wurtzite GaN co-doped with Mg (33.3% of cation sites) and Ta (16.7% of cation sites), relaxed lattice parameters and positions (zero stress), one Ga24Mg16Ta8N48 SQS, no configurational averaging by r2SCAN+rVV10 (remark: not checked against measurements) => kt2 (electromechanical coupling) 12.6 %
w-Al0.67Sc0.33N:(Be,O) with Be substituting 4.17% of cations and O substituting 4.17% of anions, relaxed lattice parameters and positions (zero stress), one Al30Sc16Be2N46O2 SQS, no configurational averaging by r2SCAN (remark: the same calculation in r2SCAN+rVV10 missed its lab check) => kt2 (electromechanical coupling) 20.5 %
wurtzite GaN with La on 33.3% of the cation sites, (0001) film at -3% biaxial strain, one quasi-random Ga32La16N48 cell by r2SCAN (remark: not checked against measurements; functionals disagree widely) => kt2 (electromechanical coupling) 0.4 %
wurtzite ZnO with Cd on 25% of the cation sites, stress-free, one quasi-random Zn36Cd12O48 cell by PBEsol (remark: not checked against measurements; the gap is narrow, which makes responses unsure) => kt2 (electromechanical coupling) 8.3 %
wurtzite Al0.67Sc0.33N with Ga on 33.3% of the cation sites, stress-free, one quasi-random Sc16Al16Ga16N48 cell by r2SCAN+rVV10 (remark: this method missed its lab check) => kt2 (electromechanical coupling) 14.6 %
Gd-doped wurtzite AlN with Gd on 33.3% of cation sites, (0001) film, +1% epitaxial strain, one Al32Gd16N48 SQS supercell by r2SCAN+rVV10 (remark: this method missed its lab check) => kt2 (electromechanical coupling) 12.0 %
columnar-ordered Sc-substituted wurtzite AlN (Sc on 33.3% of cation sites, filled columns parallel to the c axis), Al32Sc16N48 periodic cell, no epitaxial constraint, relaxed lattice by LDA (remark: the same calculation in r2SCAN+rVV10 missed its lab check) => kt2 (electromechanical coupling) 22.8 %
wurtzite GaN co-doped with Zn (25% of cation sites) and Ti (25% of cation sites), relaxed lattice parameters and positions (zero stress), one Ga24Zn12Ti12N48 SQS, no configurational averaging by LDA (remark: not checked against measurements) => kt2 (electromechanical coupling) 3.3 %
B4 Al0.75Sc0.25N with 2.08% As occupancy of the anion site, relaxed lattice parameters and positions (zero stress), one Al36Sc12N47As SQS, no configurational averaging by r2SCAN (remark: the same calculation in r2SCAN+rVV10 missed its lab check) => kt2 (electromechanical coupling) 13.5 %
wurtzite ZnO with In on 4.17% of the cation sites and compensating vacancies on 2.08% of the cation sites, stress-free, one quasi-random Zn45In2O48 cell by r2SCAN (remark: not checked against measurements) => kt2 (electromechanical coupling) 19.2 %
wurtzite ZnO co-doped with Na (4.17% of cation sites) and B (4.17% of cation sites), relaxed lattice parameters and positions (zero stress), one Zn44Na2B2O48 SQS, no configurational averaging by LDA (remark: not checked against measurements) => kt2 (electromechanical coupling) 6.9 %
wurtzite GaN co-doped with Ca (8.33% of cation sites) and Zr (8.33% of cation sites), relaxed lattice parameters and positions (zero stress), one Ga40Ca4Zr4N48 SQS, no configurational averaging by r2SCAN (remark: not checked against measurements) => kt2 (electromechanical coupling) 3.3 %
wurtzite AlN co-doped with Mg (16.7% of cation sites) and Zr (16.7% of cation sites), (0001) film, -2% epitaxial strain, one Al32Mg8Zr8N48 SQS supercell by r2SCAN+rVV10 (remark: this method missed its lab check) => kt2 (electromechanical coupling) 9.8 %
wurtzite AlN co-doped with Ca (16.7% of cation sites) and Zr (16.7% of cation sites), (0001) film, 0% epitaxial strain, one Al32Ca8Zr8N48 SQS supercell by r2SCAN+rVV10 (remark: this method missed its lab check) => kt2 (electromechanical coupling) 11.0 %
wurtzite ZnO co-doped with Li (4.17% of cation sites) and In (4.17% of cation sites), relaxed lattice parameters and positions (zero stress), one Zn44Li2In2O48 SQS, no configurational averaging by HSE06 (remark: not checked against measurements) => kt2 (electromechanical coupling) 8.3 %
wurtzite AlN co-doped with Zn (16.7% of cation sites) and Hf (16.7% of cation sites), (0001) film, -2% epitaxial strain, one Al32Zn8Hf8N48 SQS supercell by LDA (remark: the same calculation in r2SCAN+rVV10 missed its lab check) => kt2 (electromechanical coupling) 8.8 %